## a Ge vacancy near the interface of HfO2/SiO2 on Si0.75Ge0.25(001) strained to Si, 3.1 Å into the Si0.75Ge0.25 from interface 4, the lower (001) face of Si0.75Ge0.25 against SiO2, at a site bonded to 2 Ge + 2 Si
HSE06 results
remark: one site in one model; one charge is only metastable; not converged with the cell's size; this method missed its lab check; includes rebonding
vertical trap level above E_V of Si0.75Ge0.25, charge state +2 → +1: 0.04 eV
relaxation energy after the vertical transition from charge +2 to +1: 0.25 eV
total mass-weighted displacement, +2/+1: 7.4 amu^½ Å

## WSi2 (I4/mmm), Sb on Si's site
optB86b-vdW on r2SCAN geometries results
remark: not checked against measurements; may not be converged with the cell's size
Sb impurity formation energy, referenced to bulk Sb and bulk Si: 2.59 eV

## reaction Rh(EtCp)(cod)* → Rh(cyclo[C(CHCH3)CHCHCHCH])(cod)* + H* on Rh(211) precovered with 7.9 O per nm², 1.78 nm² cell, cod: 1,5-cyclooctadiene
r2SCAN+rVV10//rev-vdW-DF2 results
remark: the same calculation in rev-vdW-DF2 missed its lab check on clean surfaces' barriers; the barrier may be too high, as the path starts above the reactants' lowest state; the surface itself rearranges; the layer rearranges into a higher form than its reference, and a lower one may exist; the slab's lower magnetic state isn't used; it binds differently on the clean surface
ΔΔE_TS (covered − clean, each vs. gas phase): 2.88 eV

## fluorinated rutile SnO2(110), with 9.3 F per nm², reaction Sn* + 4 F* + 3 Ga(NMe2)3(g) → Sn vacancy + SnF(NMe2)3(g) + 3 GaF(NMe2)2(g) at a top Sn atom (originally bonded to 5 O and 1 F), 1.29 nm² cell
ωB97M-V//r2SCAN+rVV10 results
remark: r2SCAN+rVV10 missed its lab check on which materials etch; sensitive to the slab's thickness
overall reaction energy, normalized per atom removed: 5.28 eV

## a-SiO2 with 4.1 surface OH sites per nm², band of the Si-O stretch of O bonded to Hf and Si (the lower in wavenumber of 2 such; 3 modes per cell) at the reacting site after the step O-H* + (O)2Hf(NEtMe)2* → (O)3Hf(NEtMe)* + HNEtMe (earlier: Hf(NEtMe)4 binds at O-H and loses NEtMe as HNEtMe, then the grafted group loses NEtMe as HNEtMe to another O-H), 1.5 nm² cell
rev-vdW-DF2 results
remark: such values missed their lab check in r2SCAN+rVV10; one small patch, and a learned potential made the glass; the product may have lower forms
mean harmonic wavenumber weighted by IR intensity: 936 cm-1

## H transfer from adsorbed SiHCl3 to the surface, leaving adsorbed SiCl3, on Si-terminated C54-TiSi2(111) already bearing 4.4 CH3CH(CH3)O per square nanometer, 1.36 nm² cell
harmonic transition-state theory on optB88-vdW//rev-vdW-DF2 results
remark: the same calculation in rev-vdW-DF2 missed its lab check on clean surfaces' barriers; the layer has a lower arrangement that the search missed; the barrier may be too high, as the path starts above the reactants' lowest state; the surface itself rearranges; counts from the reactant's rearranged layer; the top may be too high, as its layer is in a higher form than the reactant's; the search may have missed a lower arrangement of the layer; the barrier may be too low, as DFT didn't follow the whole path; may be too fast, as any rise to the separated fragments isn't counted
common logarithm of the reaction probability per surface collision from the gas phase at 300 °C, layer blocking not included: -12.8

## ferroelectric orthorhombic hafnium(IV) oxide, complex of a Mg-on-Hf substitution and a La-on-Hf substitution, in its lowest form at each charge
DD-r2SCAN results
remark: the supercell may bias an open shell's anisotropy; not checked against measurements
lowest principal elastic dipole moment at charge 0 (positive sign: defect expands the lattice): 5.6 eV
intermediate principal elastic dipole component, charge 0 (sign convention: positive = expansive): 22.2 eV
P_1 in the 0 charge state (elastic dipole principal values ordered P_1 ≥ P_2 ≥ P_3, positive for dilatation of the crystal): 29.8 eV

## otherwise clean Si(001)-(2×1) with rebonded SB step edges, reaction BH2* → BH* + H* (decomposition of an adsorbed fragment; the group's H moves to a surface Si atom that is three or more bonds from its site, and its B atom bonds to a surface Si atom that is two bonds from its site) at two neighbouring rebonded atoms at a step's foot (Si-BH2 and Si-H), 4.73 nm² cell
r2SCAN+rVV10 results
remark: a bare dimer is flat rather than buckled in some state; its electronic state is in doubt; the steps were kept buckled, though a level form with spins is lower in some methods; the surface rearranged as it relaxed
zero-point energy difference between transition state and initial state: -0.12 eV
ZPE correction to the reaction energy: 0.01 eV

## amorphous In-Ga-Zn oxide (In:Ga:Zn = 2:1:3), Zn atom (bonded to 4 O; 3.95 Å from the defect) at an O vacancy holding one H (charge +1; as H on metal; the missing O was bonded to 3 In and 1 Zn; nearest metals In at 2.0 Å, In at 2.1 Å, Zn at 2.5 Å, In at 2.6 Å and Zn at 3.2 Å)
r²SCAN results
remark: not checked against measurements; a learned potential made the glass; without the cell's charged background, about 0.2 eV higher per unit of positive charge; with the core hole its sign may differ
Zn 1s binding energy shift in the initial-state approximation, relative to the Zn mean in the pristine film: 0.17 eV
Zn 1s binding energy shift without final-state effects, relative to the same atom in the absence of the defect: 0.09 eV

## β-phase Si3N4 (0001) surface with areal densities of 6.0 NH2/nm² and 6.0 NH/nm², band of the N-H stretch of hydrogen-bonded NH bonded to two Si (the higher in wavenumber of 2 such; one mode per cell) at the reacting site after the step N-H* + SiHCl3 → N-SiHCl2* + HCl, 1.5 nm² cell
r2SCAN+rVV10 results
remark: such values missed their lab check in r2SCAN+rVV10; the product may have lower forms; rough for a hydrogen-bonded group
anharmonic frequency (Morse estimate): 3127 cm-1

## EtCp–SiI bond scission in adsorbed cyclo[C(CH2CH3)(SiI)CHCHCHCH] on Co/Si-terminated CoSi2(110) (both fragments adsorbed)
optB88-vdW//rev-vdW-DF2 results
remark: the same calculation in rev-vdW-DF2 missed its lab check; the barrier may be too low, as DFT didn't follow the whole path
activation barrier relative to the adsorbed reactant: 0.74 eV

## sublimation Mg2(hmds)2(C4H9)2(s) → Mg2(hmds)2(C4H9)2(g) (C4H9 has SMILES [CH2-]CCC), molecular crystal, space group C2/c, 2 formula units per primitive cell
rev-vdW-DF2 results
remark: this method missed its lab check on differences between like compounds; this functional's sublimation energies depend on the pseudopotentials
sublimation energy excluding zero-point and thermal contributions: 154.1 kJ mol⁻¹
estimated sublimation enthalpy ΔH_sub at 298 K (static ΔE_sub − 2RT): 149.1 kJ mol⁻¹
crystal dissociation energy into unrelaxed monomers: 171.6 kJ mol⁻¹
intramolecular energy change on going from the crystal conformation to the relaxed gas-phase conformation: -17.6 kJ mol⁻¹